Calculated properties

| Formula | Symmetry | System | Method | Remark | Result |
|---|---|---|---|---|---|
| 4H-SiC | - | carbon vacancy paired with an interstitial hydrogen atom, in its lowest form at each charge | DD-r²SCAN | not checked against measurements | ε(+/0) − Ev 2.13 eV; pressure coefficient of the energy separation from the VBM up to the (+1/0) level 1 meV/GPa; pressure coefficient of the energy separation from the (+1/0) level up to the CBM 2 meV/GPa |
| zinc-blende AlP | - | antimony at the aluminum position | G0W0 from r²SCAN + r²SCAN relaxation energies | not converged with the cell's size; not checked against measurements | ε(2+/+) − Ev 1.37 eV; ε(+/0) − Ev 1.89 eV |
| Ti_Zr in free-standing monolayer 1T-ZrSe2 | - | - | r²SCAN+rVV10 | such values missed their lab check | ε(2+/0) − Ev -0.58 eV; Ec − ε(2+/0) 1.42 eV; vacuum-aligned ε(+2/0) -6.57 eV; acceptor ionization energy (0/−) 0.87 eV; Ec − ε(0/−) -0.03 eV; vacuum-aligned ε(0/-1) -5.12 eV |
| GaAl7N8 | Cm | hafnium at the gallium position, an ordered alloy | HSE06 | spin-orbit coupling matters here, and is left out; less sure for a partly filled d or f shell; the host's gap may be too narrow; this method missed its lab check | ε(+/0) − Ev 4.82 eV; donor ionization energy (+/0) 0.41 eV |
| ZrO2 | Pca21 | Bi on Zr's site | DD-RSH-CAM | spin-orbit coupling matters here, and is left out; this method missed its lab check | ε(+/−) − Ev 2.59 eV; Ec − ε(+/−) 3.87 eV |
| an adatom of C on free-standing monolayer 2H-MoSe2 | - | - | HSE06 | the same atoms are lower as another defect; such values missed their lab check | ε(2+/+) − Ev -0.18 eV; Ec − ε(2+/+) 2.15 eV; vacuum-aligned ε(+2/+1) -5.90 eV; ε(+/0) − Ev 0.67 eV; donor ionization energy (+/0) 1.31 eV; vacuum-aligned ε(+1/0) -5.06 eV |
| bixbyite Dy2O3 | - | chlorine at the oxygen position | DD-RSH-CAM | a lower state may be missing; the host's gap may be too wide; this method missed its lab check; 4f levels left out | ε(+/0) − Ev 5.70 eV; donor ionization energy (+/0) 1.04 eV; acceptor ionization energy (0/−) 6.44 eV; Ec − ε(0/−) 0.30 eV |
| ferroelectric LiTaO3 | R3c | ruthenium at the tantalum position | HSE06 | less sure for a partly filled d or f shell; a charge may not be stable; the host's gap is unsure | ε(3+/2+) − Ev 0.79 eV; Ec − ε(3+/2+) 4.70 eV; ε(2+/+) − Ev 1.00 eV; Ec − ε(2+/+) 4.49 eV |